First-principles data

formula & symmetry & system & method & result \\
\hline
cubic Mg3O4Zn & Pm-3m, no. 221 & +0.75% shear strain between [001] and [110] & SevenNet-0 (machine-learned potential) & E_strained − E_unstrained 0.164 meV/atom; shearing stress (τ) 0.717 GPa \\
monoclinic Cu2GaInO4 & P2/m, no. 10 & -3% uniaxial strain along [100], other dimensions held & PET-MAD-S 1.6 (machine-learned potential) & E_strained − E_unstrained 7.893 meV/atom; uniaxial stress (+ tensile, − compressive) -7.087 GPa \\